Computed values

PET-OMAD-S (machine-learned potential) predicts that tetragonal Ti2TaBi (space group No. 123) has a ΔH_f of -0.11 eV per atom.
LDA gives Cs2Pb2BrCl5 (space group Cm) (remark: doubtful: it includes the strain energy of another functional's geometry) a ΔH_f of -1.63 eV per atom.
r2SCAN predicts that rhombohedral HgGeO3 (space group No. 167) has a ΔH_f of -1.13 eV per atom.
PBEsol predicts that trigonal BaSr2Sb2 (space group No. 164) has a ΔH_f of -1.03 eV per atom.